First-principles data

| Compound | Symmetry | Theory | Remark | Mean electron effective mass [electron masses] |
|---|---|---|---|---|
| Y₂SSeH₂ | P3̄m1 | WC | - | 0.29 |
| HfTiZr2S2Se6 | P1 | r²SCAN+D3(BJ) | doubtful | 0.57 |
| Mg₂AsP₃ | C2 | DFT (LDA) | - | 0.16 |
| Cd₃Zn₂Se₂Te₃ | R3m | LMBJ | - | 0.17 |